First-principles data

Q: What does PBEsol+SOC give for ordered HfIn0.8Al0.2 [P4/mmm]?
A: The energy of formation is -0.26 eV per atom.

Q: What does r²SCAN give for wolframite-type NiMoO4 [P2/c]?
A: The energy of formation is -1.88 eV per atom.
In the lab, NiMoO4 (C2/m) shows a formation enthalpy of -251.3 kcal/mol (298 K).

Q: What does GGA-PBEsol give for RhPt7 [Fm-3m]?
A: The energy of formation is 0.00 eV per atom.

Task: estimate the LDA result for MgAuSb [P63mc] (remark: doubtful: it includes the strain energy of another functional's geometry).
Answer: energy of formation -0.39 eV per atom

Q: What does HSE give for Cu2C3S3 [P-1] (remark: doubtful: it includes the strain energy of another functional's geometry)?
A: The energy of formation is 0.02 eV per atom.

Q: What does SCAN+rVV10 give for PdAu2In2 [P-3m1] (remark: doubtful: it includes the strain energy of another functional's geometry)?
A: The energy of formation is -0.32 eV per atom.

Q: What does r²SCAN+SOC give for Ta3Ru3GeSi2 [P-62m] (remark: doubtful: it includes the strain energy of another functional's geometry)?
A: The energy of formation is -0.57 eV per atom.

Task: estimate the GGA-PBEsol result for BaLaFeTaO6 [I-4].
Answer: energy of formation -2.79 eV per atom

Q: What does MACE-MPA-0 (machine-learned potential) give for MgPtGa [P6_3/mmc]?
A: The energy of formation is -0.69 eV per atom.

Task: estimate the GGA-PBEsol result for ordered Sn0.5Ge0.5Pb4 [Imm2].
Answer: energy of formation 0.29 eV per atom

Q: What does WC give for Pd2AuTe6 [P-31c] (remark: doubtful: it includes the strain energy of another functional's geometry)?
A: The energy of formation is -0.27 eV per atom.

Task: estimate the GGA-PBEsol result for Ti6N6TeS2 [P-31m].
Answer: energy of formation -1.38 eV per atom

Q: What does r²SCAN give for MgBeSnPbAs4 [P1] (remark: doubtful: it includes the strain energy of another functional's geometry)?
A: The energy of formation is -0.25 eV per atom.

Q: What does revTPSS give for Co5Ag3 [Pmm2] (remark: doubtful: it includes the strain energy of another functional's geometry)?
A: The energy of formation is 0.40 eV per atom.

Task: estimate the LDA result for Hf2V3Os [R-3m] (remark: doubtful: it includes the strain energy of another functional's geometry).
Answer: energy of formation -0.34 eV per atom

Q: What does r²SCAN+rVV10 give for HfZrVS6 [P312] (remark: doubtful: it includes the strain energy of another functional's geometry)?
A: The energy of formation is -1.55 eV per atom.